Calculated properties

Crystal & Symmetry & Method & Remark & Enthalpy of formation [eV atom⁻¹] \\
\hline
UPO4Cl & Cmcm & MS-PBEl & doubtful: it includes the strain energy of another functional's geometry & -2.40 \\
AlIn2B3P3Sb3 & P31m & PET-OMAD-S (machine-learned potential) & - & 0.06 \\
Cr2Pd6Ni & Fmmm & PET-OMat-S (machine-learned potential) & not the ground state & -0.05 \\
Ga4Se3Te3 & Cm & PET-OMAD-S (machine-learned potential) & - & -0.40 \\